DFT results

| Compound | Symmetry | Theory | Logarithmic volume derivative of the magnetic moment | Bulk modulus B [GPa] |
|---|---|---|---|---|
| LaFe2Ga | Pmma | r2SCAN meta-GGA | 0.67 | 74.2 |
| Fe4Al2C | I41/amd | r2SCAN meta-GGA | 1.45 | 153 |
| Sc3ZnC | Pm-3m | r2SCAN meta-GGA | -0.07 | 99.5 |
| Ni12ZnSb3 | P4/mmm | r2SCAN meta-GGA | 4.70 | 188 |
| TaMn3Ni12 | P4/mmm | r2SCAN meta-GGA | 0.75 | 197 |
| Y8SeS3 | R-3m | r2SCAN+rVV10 | 1.56 | 63.8 |
| Nb3Te4Se2 | P3m1 | r2SCAN+rVV10 | 1.44 | 28.6 |
| Ti5Mn4In | P4/mmm | r2SCAN meta-GGA | 6.00 | 98.7 |
| ZrMnAs | P-62m | r2SCAN meta-GGA | 0.92 | 127 |
| Sc4MgCo | F-43m | r2SCAN meta-GGA | 6.24 | 64.2 |
| MgCoP | P4/nmm | r2SCAN meta-GGA | 2.58 | 116 |
| Fe2Sc2O7 | Fd-3m | r2SCAN+U | 0.26 | 206 |
| LaRh2SbAs | P4/nmm | r2SCAN meta-GGA | 5.71 | 128 |
| VCoPdPt | I-4m2 | r2SCAN meta-GGA | 1.83 | 193 |
| Cr2NiIr9 | P4/mmm | r2SCAN meta-GGA | 3.03 | 311 |
| SrScGe | P4/nmm | r2SCAN meta-GGA | 0.21 | 45.1 |
| Ti10Ga6C | P-31m | r2SCAN meta-GGA | 1.89 | 130 |
| Sr6Ru3O14 | P3 | r2SCAN meta-GGA | 0.11 | 52.0 |
| Ti2CoIr | P4/mmm | r2SCAN meta-GGA | 0.77 | 201 |
| CrFe5Al2 | I4/mmm | r2SCAN meta-GGA | 1.05 | 126 |
| Fe7CoN2 | Fm-3m | r2SCAN meta-GGA | 0.42 | 208 |
| Ni9AlSn2 | P4/mmm | r2SCAN meta-GGA | 1.57 | 190 |
| Ba2FeIrO6 | P-3m1 | r2SCAN+U | 0.11 | 142 |
| Ti5Co4Pd | P4/mmm | r2SCAN meta-GGA | 2.39 | 159 |
| Sr2FeHfO6 | C2/m | r2SCAN+U | 0.33 | 161 |
| Sc3Co2Ga9 | Immm | r2SCAN meta-GGA | 3.32 | 105 |
| MnV2Te6 | C2/m | r2SCAN+rVV10 | 0.57 | 33.3 |
| Rh12GaB6 | Im-3 | r2SCAN meta-GGA | 3.37 | 236 |
| Ti6GeTe2 | P-62m | r2SCAN meta-GGA | 1.86 | 118 |
| Mn4FeAl5 | P4/mmm | r2SCAN meta-GGA | 1.07 | 101 |
| Ru2CrSn | Fm-3m | r2SCAN meta-GGA | 1.10 | 219 |
| Hf3Co2Au3 | P-62m | r2SCAN meta-GGA | 3.93 | 160 |